First-principles data

At the r2SCAN+rVV10 level, the reaction RuCp2 → Ru(C5H5)* + C5H5* (RuCp2 = bis(cyclopentadienyl)ruthenium) on a-Al$_2$O$_3$ with 7.2 F/nm² (cell footprint 1.11 nm²) (remark: a structure isn't fully relaxed; one patch of a glass that a learned potential made; the slab has a lower form) shows a d$_{TS}$(Ru–F) of the bond formed in the reaction of 2.88 Å, a d$_{TS}$(C–Al) of the bond formed in the reaction of 2.19 Å, a smallest of the 5 scissile ruthenium–carbon bond distances at the transition state of 2.46 Å, a longest ruthenium–carbon distance in the transition state among the 5 such bonds broken in the reaction of 4.12 Å, a lower limit of the transition-state imaginary frequency of 39 cm⁻¹ and a ΔZPE‡ relative to the separated reactants of -0.02 eV.